First-principles data

crystal, case, theory, remark, result
Rh thermal ALD on Rh(211) with CpRh(cod) as precursor and H2 as co-reactant, "doses: 10 Pa for 2 s then 100 Pa for 10 s, with 5 s purges, cod: 1,5-cyclooctadiene", a mean-field microkinetic model on r2SCAN+rVV10//rev-vdW-DF2 (worse than guessing on published processes), "this model missed its lab check; every site acts as a step edge in the model; the precursor already loosens a ligand as it lands; the model has no sink for the precursor's carbon, so any that stays limits growth; the slab's lower magnetic state isn't used; no growth of Rh; that may be false, as this functional puts deposition too far uphill", "net GPC (Rh, 100 °C) 0.00 atoms/nm²; net GPC (Rh, 200 °C) 0.00 atoms/nm²; net GPC (Rh, 300 °C) 0.088 atoms/nm²"
"thermal ALD of RhSi on Si-terminated MnP-type RhSi(011) (axes b < a < c) from RhCp(CO)2, then SiCl4, then H2", "doses: 10 Pa for 2 s then 100 Pa for 10 s then 100 Pa for 10 s, with 5 s purges", a mean-field microkinetic model on RPBE//rev-vdW-DF2 (worse than guessing on published processes), "this model missed its lab check; the model has no sink for the precursor's carbon, so any that stays limits growth; no growth of RhSi; that may be false, as this functional puts deposition too far uphill; not yet steady", "net GPC (Rh, 400 °C) 0.00 atoms/nm²; net GPC (Si, 400 °C) 0.00 atoms/nm²"